Simulation summary

Compound	Symmetry	System	observed	Theory	Theoretical VBM–CBM gap [eV]
PbTiO3	Amm2	-	-	DFT (LDA)	1.9
Nb3WO8	C2/m	-	-	DFT (PBEsol)	0.0
wurtzite CdSe	P63mc	-	band gap 1.74 eV (α, 298 K)	GLLB-SC	1.4
TiAl3O6	R3	-	-	DFT (PBE)	0.0
LiCr2InF8	I422	-	-	DFT (PBEsol)	0.3
Cd2GeSiO6	R3	+0.8% uniaxial deformation along [0001]	-	hybrid DFT (HSE06)	3.7
VCuO4	Imma	+3% uniaxial strain along [001], other dimensions held	-	DFT (r2SCAN)	0.4
GeSiCSn	Pmm2	at 15 GPa	-	rSCAN	0.0
Sc2O3	R-3c	-	Sc2O3 (bixbyite, Ia-3): band gap 6.3 eV	HSEsol	6.0
zavaritskite (BiOF)	P4/nmm	-	band gap 3.6 eV (approximate value)	DFT (r2SCAN)	3.7
B3SbP4	P-4m2	-	-	DFT (PBEsol)	0.0
In3GaScN5	R3m	-	-	SCAN	0.5